When the 99Ru Mössbauer spectrum of La6Ru2Rh (C2/m) is calculated with r2SCAN, the Ru isomer shift relative to Ru metal is 0.33 mm/s, the nuclear quadrupole coupling constant of ruthenium is -0.43 mm/s, the V_zz(Ru) is -5.55 ×10²¹ V/m² and the quadrupole asymmetry parameter for ruthenium is 0.10.

We ran r2SCAN on Ru-99 Moessbauer spectrometry of monoclinic La8Ru2C (C2/m, No. 12) and found that its Ru isomer shift relative to Ru metal is 0.17 mm/s, its nuclear quadrupole coupling constant of ruthenium is -0.74 mm/s, its V_zz(Ru) is -9.60 ×10²¹ V/m² and its quadrupole asymmetry parameter for ruthenium is 0.19.

When Ru-99 Moessbauer spectrometry of tetragonal HfRuRhSn (I-4m2, No. 119) is calculated with r2SCAN, the Ru isomer shift relative to Ru metal is -0.49 mm/s, the nuclear quadrupole coupling constant of ruthenium is 0.07 mm/s, the V_zz(Ru) is 0.93 ×10²¹ V/m² and the quadrupole asymmetry parameter for ruthenium is 0.00.

We ran r2SCAN on Ru-99 Moessbauer spectrometry of Yb2Ru2O7 pyrochlore and found that its Ru isomer shift relative to Ru metal is -0.21 mm/s, its nuclear quadrupole coupling constant of ruthenium is -0.92 mm/s, its V_zz(Ru) is -11.8 ×10²¹ V/m² and its quadrupole asymmetry parameter for ruthenium is 0.22.